Simulation summary

Within r2SCAN, YFe10Si2 (No. 71) is found to have a bulk modulus of 138 GPa.

Al2Si2O7 (C2/c) was studied in r2SCAN+rVV10, where its bulk modulus equals 148 GPa.

Within r2SCAN, MgRhSb (No. 216) is found to have a bulk modulus of 107 GPa.

Within r2SCAN, Gd2HgO4 (No. 12) is found to have a bulk modulus of 116 GPa.

GdFe2SiC (No. 63) was studied in r2SCAN, where its bulk modulus equals 138 GPa.

Th3GeO8 (No. 121) was studied in r2SCAN, where its bulk modulus equals 171 GPa.

Within r2SCAN+rVV10, Ba2BiInS5 (No. 36) is found to have a bulk modulus of 46 GPa.

Pd3Te2 (No. 63) was studied in r2SCAN, where its bulk modulus equals 115 GPa.

Within r2SCAN, Sr2Pt3 (No. 64) is found to have a bulk modulus of 90 GPa.

Na2LaCu2Te4 (No. 12) was studied in r2SCAN+rVV10, where its bulk modulus equals 25 GPa.

Within r2SCAN, Ti3Zn2Ga (No. 65) is found to have a bulk modulus of 118 GPa.

Within r2SCAN, MgZn2S3 (No. 36) is found to have a bulk modulus of 71 GPa.

Within r2SCAN+rVV10, Cs4BaCl6 (R-3c) is found to have a bulk modulus of 15 GPa.

Within r2SCAN, TiPt2Cu (No. 59) is found to have a bulk modulus of 222 GPa.

Within r2SCAN+rVV10, CuGe7As8Te20 (No. 1) is found to have a bulk modulus of 34 GPa.

Cu2BeGeS4 (No. 82) was studied in r2SCAN+rVV10, where its bulk modulus equals 92 GPa.

Sr2CuFeO6 (No. 225) was studied in r2SCAN, where its bulk modulus equals 158 GPa.

Within r2SCAN+rVV10, indium orthovanadate (No. 82) is found to have a bulk modulus of 6 GPa. Experimentally, InVO4 (CrVO4-type, Cmcm) has a bulk modulus of 69 GPa.

Within r2SCAN, YRh5 (No. 191) is found to have a bulk modulus of 198 GPa.

Within r2SCAN+U+rVV10, MnSn2I6 (P-31m) is found to have a bulk modulus of 16 GPa.

Sr23PdNb4O32 (No. 8) was studied in r2SCAN, where its bulk modulus equals 88 GPa.

Al7W8TcO32 (Cm) was studied in r2SCAN+U, where its bulk modulus equals 237 GPa.

Within r2SCAN, Bi15Sc16HfS48 (No. 146) is found to have a bulk modulus of 66 GPa.

MgPd6Si4 (P-6m2) was studied in r2SCAN, where its bulk modulus equals 165 GPa.